First-principles data

* LaSc₂ZnN (space group #123): MACE-MPA-0 (machine-learned potential) volume 20.1 Å³ per atom
* MoCu₂ (space group #139): MACE-MPA-0 (machine-learned potential) energy of formation 0.17 eV per atom
* Cd₄Se₂STe (space group #1), P1 order with 80% unlike pairs: SCAN mean electron mass 0.09 electron masses
* SnVS₃Se (space group #6): rVV10 net moment 0.12 μB per atom
* YTiPt₆ (space group #123): WC theoretical band gap 0.00 eV
* Ti₄MoSi₃ (space group #65): PBEsol volume 14.5 Å³ per atom
* Ni3Sb2 (space group Ibam), +1% biaxial strain in the (001) plane: r2SCAN volume 15.9 Å³ per atom
* TiMoCo4Ag2 (space group P-4m2): MACE-MPA-0 (machine-learned potential) (remark: without LO-TO splitting) top optical phonon 251 cm⁻¹
* CsRbAgBi (space group #40): HSE06 energy of formation -0.38 eV per atom
* Al₇P₄As₃ (space group #160): PBE0-1/3 theoretical smallest direct gap 4.159 eV
* Cd₂Hg₄S₃Se₃ (space group #156), +3.6% biaxial strain in the (0001) plane, other dimensions held: r2SCAN energy relative to the unstrained cell 24.58 meV/atom, mean in-plane stress, positive in tension 3.760 GPa
* FeCoPt₄Ni₄ (space group #99): HSE12s density of states within about 0.2 eV of the Fermi level 0.280 states/eV per atom, spin polarisation near the Fermi level -30.41 %, largest spin moment on one atom 3.625 μB
* CdZrO₃ (space group #62), at 5 GPa: optB88-vdW theoretical band gap 2.75 eV
* La₂Ni₄Sb₂CN (space group #12), -1.5% uniaxial strain along [010]: r²SCAN+SOC density of states within about 0.2 eV of the Fermi level 0.677 states/eV per atom
* ZrScB4 (space group P6/mmm): PET-OMAD-S (machine-learned potential) volume 10.0 Å³ per atom
* Co₅Ti₆ (space group #71), on the lattice of Co5Al6: PBEsol elastic Debye temperature 387.6 K
* Ir₃Pt₂Al₅ (space group #123): vdW-DF-C09 theoretical band gap 0.00 eV
* Hg3Zn5S6Te2 (space group P3m1): HISS+SOC theoretical band gap 0.66 eV
* V₃Pd₂Pt (space group #123): RPA@r²SCAN energy of formation -0.38 eV per atom
* Ti₂Cr₂FeBi₂ (space group #87): PBE largest spin moment on one atom 2.080 μB
* HgIn4Sb4S (space group R3m): SOGGA volume 32.6 Å³ per atom
* YCuGe (space group #187): optPBE-vdW volume 19.5 Å³ per atom
* SiSb₃ (space group #166): PBEsol volume 26.7 Å³ per atom
* CaIr₂Al₇ (space group #139): PBEsol elastic constant C33 149.5 GPa, elastic constant C44 55.34 GPa, Poisson's ratio (Hill average) 0.281, longitudinal speed of sound in a polycrystal 5.380 km/s, transverse speed of sound in a polycrystal 2.971 km/s, elastic Debye temperature 378.3 K